First-principles data

1. LuNiB$_{4}$ [Pbam], r2SCAN-relaxed structure, c < a < b: HSE06 + Boltzmann transport with a constant mean free path (remark: the same calculation in r2SCAN missed its lab check; the mean Hall coefficient's sign depends on the scattering that is assumed; so anisotropic that a polycrystal's value can lie far from the mean) ordinary weak-field Hall coefficient at 295 K (negative if electron-like) (field along a) -3.64 ×10⁻¹⁰ m³/C, ordinary weak-field Hall coefficient at 295 K (negative if electron-like) (field along b) -3.88 ×10⁻¹⁰ m³/C, ordinary weak-field Hall coefficient at 295 K (negative if electron-like) (field along c) 1.75 ×10⁻¹⁰ m³/C, ordinary weak-field Hall coefficient at 295 K (negative if electron-like) (averaged over directions) -1.92 ×10⁻¹⁰ m³/C
2. CaAuGa [Pnma], r2SCAN structure, axes b < a < c: PBEsol + Boltzmann transport with a constant relaxation time (remark: the same calculation in r2SCAN missed its lab check on Hall coefficients for a constant mean free path; the mean Hall coefficient's sign depends on the scattering that is assumed) ordinary weak-field Hall coefficient at 295 K (negative if electron-like) (field along a) 3.90 ×10⁻¹⁰ m³/C, ordinary weak-field Hall coefficient at 295 K (negative if electron-like) (field along b) -3.49 ×10⁻¹⁰ m³/C, ordinary weak-field Hall coefficient at 295 K (negative if electron-like) (field along c) 0.592 ×10⁻¹⁰ m³/C, ordinary weak-field Hall coefficient at 295 K (negative if electron-like) (averaged over directions) 0.334 ×10⁻¹⁰ m³/C
3. zirconium monobromide (ZrBr) [R$\bar{3}$m], r2SCAN-optimized geometry: HSE06 + Boltzmann transport with a constant relaxation time (remark: the same calculation in r2SCAN missed its lab check on Hall coefficients for a constant mean free path; without dispersion, so weakly bound layers or chains may lie too far apart; its Fermi surface is small, so slight doping could change this greatly; it has a gap, or nearly one, in some functional, so may be no metal; the mean Hall coefficient's sign depends on the scattering that is assumed; so anisotropic that a polycrystal's value can lie far from the mean; numerically unsure, as it hardly conducts in one direction) ordinary weak-field Hall coefficient at 295 K (negative if electron-like) (field along a) 67.5 ×10⁻¹⁰ m³/C, ordinary weak-field Hall coefficient at 295 K (negative if electron-like) (field along c) 621 ×10⁻¹⁰ m³/C, ordinary weak-field Hall coefficient at 295 K (negative if electron-like) (averaged over directions) 252 ×10⁻¹⁰ m³/C
4. NbS [P-6m2], r2SCAN structure: PBEsol + Boltzmann transport with a constant mean free path (remark: the same calculation in r2SCAN missed its lab check) ordinary weak-field Hall coefficient at 295 K (negative if electron-like) (field along a) -0.884 ×10⁻¹⁰ m³/C, ordinary weak-field Hall coefficient at 295 K (negative if electron-like) (field along c) -1.26 ×10⁻¹⁰ m³/C, ordinary weak-field Hall coefficient at 295 K (negative if electron-like) (averaged over directions) -1.01 ×10⁻¹⁰ m³/C
5. Rh6Sn5B2 [P-62m], r2SCAN structure: LAK + Boltzmann transport with a constant mean free path (remark: the same calculation in r2SCAN missed its lab check) ordinary weak-field Hall coefficient at 295 K (negative if electron-like) (field along a) 2.27 ×10⁻¹⁰ m³/C, ordinary weak-field Hall coefficient at 295 K (negative if electron-like) (field along c) -3.96 ×10⁻¹⁰ m³/C, ordinary weak-field Hall coefficient at 295 K (negative if electron-like) (averaged over directions) 0.193 ×10⁻¹⁰ m³/C
6. LuB12 [Fm-3m], r2SCAN structure: HSE06 + Boltzmann transport with a constant relaxation time (remark: the same calculation in r2SCAN missed its lab check on Hall coefficients for a constant mean free path) ordinary weak-field Hall coefficient at 295 K (negative if electron-like) -4.47 ×10⁻¹⁰ m³/C
7. LaRhSi$_{3}$ [I4mm], r2SCAN-optimized geometry: r2SCAN+SOC + Boltzmann transport with a constant relaxation time (remark: the same calculation in r2SCAN missed its lab check on Hall coefficients for a constant mean free path) ordinary weak-field Hall coefficient at 295 K (negative if electron-like) (field along a) 1.21 ×10⁻¹⁰ m³/C, ordinary weak-field Hall coefficient at 295 K (negative if electron-like) (field along c) 3.80 ×10⁻¹⁰ m³/C, ordinary weak-field Hall coefficient at 295 K (negative if electron-like) (averaged over directions) 2.08 ×10⁻¹⁰ m³/C
8. MgZn2-type CsNa$_{2}$, r2SCAN-optimized geometry: r2SCAN+SOC + Boltzmann transport with a constant relaxation time (remark: the same calculation in r2SCAN missed its lab check on Hall coefficients for a constant mean free path) ordinary weak-field Hall coefficient at 295 K (negative if electron-like) (field along a) -6.92 ×10⁻¹⁰ m³/C, ordinary weak-field Hall coefficient at 295 K (negative if electron-like) (field along c) 1.99 ×10⁻¹⁰ m³/C, ordinary weak-field Hall coefficient at 295 K (negative if electron-like) (averaged over directions) -3.95 ×10⁻¹⁰ m³/C
9. LuPdAl [P$\bar{6}$2m], r2SCAN-optimized geometry: LAK + Boltzmann transport with a constant mean free path (remark: the same calculation in r2SCAN missed its lab check; so anisotropic that a polycrystal's value can lie far from the mean) ordinary weak-field Hall coefficient at 295 K (negative if electron-like) (field along a) 0.603 ×10⁻¹⁰ m³/C, ordinary weak-field Hall coefficient at 295 K (negative if electron-like) (field along c) 0.443 ×10⁻¹⁰ m³/C, ordinary weak-field Hall coefficient at 295 K (negative if electron-like) (averaged over directions) 0.550 ×10⁻¹⁰ m³/C
10. TaRuB [Pmma], r2SCAN structure, axes b < c < a: r2SCAN+SOC + Boltzmann transport with a constant relaxation time (remark: the same calculation in r2SCAN missed its lab check on Hall coefficients for a constant mean free path; a component's sign depends on the scattering that is assumed; so anisotropic that a polycrystal's value can lie far from the mean) ordinary weak-field Hall coefficient at 295 K (negative if electron-like) (field along a) 0.358 ×10⁻¹⁰ m³/C, ordinary weak-field Hall coefficient at 295 K (negative if electron-like) (field along b) -9.44 ×10⁻¹⁰ m³/C, ordinary weak-field Hall coefficient at 295 K (negative if electron-like) (field along c) -2.16 ×10⁻¹⁰ m³/C, ordinary weak-field Hall coefficient at 295 K (negative if electron-like) (averaged over directions) -3.75 ×10⁻¹⁰ m³/C
11. α′-Ag3In [Pm-3m], r2SCAN structure: r2SCAN+SOC + Boltzmann transport with a constant relaxation time (remark: the same calculation in r2SCAN missed its lab check on Hall coefficients for a constant mean free path) ordinary weak-field Hall coefficient at 295 K (negative if electron-like) -0.210 ×10⁻¹⁰ m³/C
12. SrTl [Pm$\bar{3}$m]: RPBE + Boltzmann transport with electron-phonon scattering (remark: the same calculation in r2SCAN missed its lab check on Hall coefficients for a constant mean free path; may not be converged) ordinary weak-field Hall coefficient at 295 K (negative if electron-like) 0.186 ×10⁻¹⁰ m³/C, phonon-limited Hall mobility at 295 K 0.74 cm²/(V s)
13. SrNi2As2 [I4/mmm], r2SCAN structure: HSE06 + Boltzmann transport with a constant mean free path (remark: the same calculation in r2SCAN missed its lab check; so anisotropic that a polycrystal's value can lie far from the mean) ordinary weak-field Hall coefficient at 295 K (negative if electron-like) (field along a) -0.053 ×10⁻¹⁰ m³/C, ordinary weak-field Hall coefficient at 295 K (negative if electron-like) (field along c) -0.152 ×10⁻¹⁰ m³/C, ordinary weak-field Hall coefficient at 295 K (negative if electron-like) (averaged over directions) -0.086 ×10⁻¹⁰ m³/C
14. IrCuB [Fdd2], r2SCAN-relaxed structure, c < a < b: r2SCAN + Boltzmann transport with a constant relaxation time (remark: this method missed its lab check on Hall coefficients for a constant mean free path) ordinary weak-field Hall coefficient at 295 K (negative if electron-like) (field along a) 2.66 ×10⁻¹⁰ m³/C, ordinary weak-field Hall coefficient at 295 K (negative if electron-like) (field along b) -3.79 ×10⁻¹⁰ m³/C, ordinary weak-field Hall coefficient at 295 K (negative if electron-like) (field along c) 3.88 ×10⁻¹⁰ m³/C, ordinary weak-field Hall coefficient at 295 K (negative if electron-like) (averaged over directions) 0.919 ×10⁻¹⁰ m³/C
15. MoZn7 [Fm-3m], r2SCAN structure: PBEsol + Boltzmann transport with a constant relaxation time (remark: the same calculation in r2SCAN missed its lab check on Hall coefficients for a constant mean free path) ordinary weak-field Hall coefficient at 295 K (negative if electron-like) -6.69 ×10⁻¹⁰ m³/C
16. NaHg$_{2}$ [P6/mmm], r2SCAN-optimized geometry: HSE06 + Boltzmann transport with a constant mean free path (remark: the same calculation in r2SCAN missed its lab check; the lattice has imaginary phonons at 295 K in one or more functionals; a component's sign depends on the scattering that is assumed) ordinary weak-field Hall coefficient at 295 K (negative if electron-like) (field along a) -0.673 ×10⁻¹⁰ m³/C, ordinary weak-field Hall coefficient at 295 K (negative if electron-like) (field along c) 1.40 ×10⁻¹⁰ m³/C, ordinary weak-field Hall coefficient at 295 K (negative if electron-like) (averaged over directions) 0.019 ×10⁻¹⁰ m³/C
17. C49 hafnium disilicide, r2SCAN-relaxed structure, c < a < b: r2SCAN+SOC + Boltzmann transport with a constant relaxation time (remark: the same calculation in r2SCAN missed its lab check on Hall coefficients for a constant mean free path; so anisotropic that a polycrystal's value can lie far from the mean) ordinary weak-field Hall coefficient at 295 K (negative if electron-like) (field along a) -17.3 ×10⁻¹⁰ m³/C, ordinary weak-field Hall coefficient at 295 K (negative if electron-like) (field along b) -2.10 ×10⁻¹⁰ m³/C, ordinary weak-field Hall coefficient at 295 K (negative if electron-like) (field along c) -18.9 ×10⁻¹⁰ m³/C, ordinary weak-field Hall coefficient at 295 K (negative if electron-like) (averaged over directions) -12.8 ×10⁻¹⁰ m³/C
18. Sc3Cu4Ge4 [Immm], r2SCAN structure, axes a < b < c: r2SCAN + Boltzmann transport with a constant mean free path (remark: this method missed its lab check; a component's sign depends on the scattering that is assumed; so anisotropic that a polycrystal's value can lie far from the mean) ordinary weak-field Hall coefficient at 295 K (negative if electron-like) (field along a) 7.73 ×10⁻¹⁰ m³/C, ordinary weak-field Hall coefficient at 295 K (negative if electron-like) (field along b) 5.35 ×10⁻¹⁰ m³/C, ordinary weak-field Hall coefficient at 295 K (negative if electron-like) (field along c) 11.7 ×10⁻¹⁰ m³/C, ordinary weak-field Hall coefficient at 295 K (negative if electron-like) (averaged over directions) 8.26 ×10⁻¹⁰ m³/C
19. C15 LaRh2 [Fd-3m], r2SCAN structure: r2SCAN+SOC + Boltzmann transport with a constant relaxation time (remark: the same calculation in r2SCAN missed its lab check on Hall coefficients for a constant mean free path) ordinary weak-field Hall coefficient at 295 K (negative if electron-like) 2.92 ×10⁻¹⁰ m³/C
20. SrHg$_{3}$ [P6$_{3}$/mmc], r2SCAN-optimized geometry: LAK + Boltzmann transport with a constant mean free path (remark: the same calculation in r2SCAN missed its lab check; a component's sign depends on the scattering that is assumed) ordinary weak-field Hall coefficient at 295 K (negative if electron-like) (field along a) -3.58 ×10⁻¹⁰ m³/C, ordinary weak-field Hall coefficient at 295 K (negative if electron-like) (field along c) 1.66 ×10⁻¹⁰ m³/C, ordinary weak-field Hall coefficient at 295 K (negative if electron-like) (averaged over directions) -1.83 ×10⁻¹⁰ m³/C
21. yuanjiangite (AuSn), r2SCAN-optimized geometry: r2SCAN + Boltzmann transport with a constant relaxation time (remark: this method missed its lab check on Hall coefficients for a constant mean free path) ordinary weak-field Hall coefficient at 295 K (negative if electron-like) (field along a) -1.28 ×10⁻¹⁰ m³/C, ordinary weak-field Hall coefficient at 295 K (negative if electron-like) (field along c) -1.79 ×10⁻¹⁰ m³/C, ordinary weak-field Hall coefficient at 295 K (negative if electron-like) (averaged over directions) -1.45 ×10⁻¹⁰ m³/C
22. YNi$_{3}$Ga$_{2}$ [P6/mmm], r2SCAN-optimized geometry: HSE06 + Boltzmann transport with a constant mean free path (remark: the same calculation in r2SCAN missed its lab check; the mean Hall coefficient's sign depends on the scattering that is assumed; so anisotropic that a polycrystal's value can lie far from the mean) ordinary weak-field Hall coefficient at 295 K (negative if electron-like) (field along a) -2.43 ×10⁻¹⁰ m³/C, ordinary weak-field Hall coefficient at 295 K (negative if electron-like) (field along c) -7.34 ×10⁻¹⁰ m³/C, ordinary weak-field Hall coefficient at 295 K (negative if electron-like) (averaged over directions) -4.07 ×10⁻¹⁰ m³/C
23. α-diplatinum silicide: r2SCAN + Boltzmann transport with electron-phonon scattering (remark: this method missed its lab check on Hall coefficients for a constant mean free path; so anisotropic that a polycrystal's value can lie far from the mean) ordinary weak-field Hall coefficient at 295 K (negative if electron-like) (field along a) -0.994 ×10⁻¹⁰ m³/C, ordinary weak-field Hall coefficient at 295 K (negative if electron-like) (field along c) 0.687 ×10⁻¹⁰ m³/C, ordinary weak-field Hall coefficient at 295 K (negative if electron-like) (averaged over directions) -0.434 ×10⁻¹⁰ m³/C, phonon-limited Hall mobility at 295 K (from the means over directions) 11 cm²/(V s)
24. B2 MgRh, r2SCAN-optimized geometry: HSE06 + Boltzmann transport with a constant relaxation time (remark: the same calculation in r2SCAN missed its lab check on Hall coefficients for a constant mean free path) ordinary weak-field Hall coefficient at 295 K (negative if electron-like) 0.535 ×10⁻¹⁰ m³/C